Calculated properties

With HSE06, we obtain for Nb3VAu2 (space group P1) a computed bandgap energy of 0.00 eV.
Calculations on SnTi₂ (space group P6₃/mmc) (under uniaxial strain of -1.5% in the [112̄0] direction) with PBEsol yield a computed bandgap energy of 0.00 eV.
Calculations on ordered Zr₀.₅Ti₂.₅O₄ (space group Cmmm) with OFR2 yield an atomic volume of 10.2 Å^3/atom.
With HSE06, we obtain for Na₂PtS₂ (space group Immm) (under uniaxial strain of +0.8% in the [010] direction) a lattice parameter along the a axis of 3.513 angstrom, a b lattice parameter of 6.764 angstrom, a c-axis lattice parameter of 8.480 angstrom, a calculated density of 5.030 g/cm^3, a nearest-neighbor distance averaged over all atoms of 2.605 angstrom and a shortest Pt nearest-neighbour distance of 2.349 angstrom.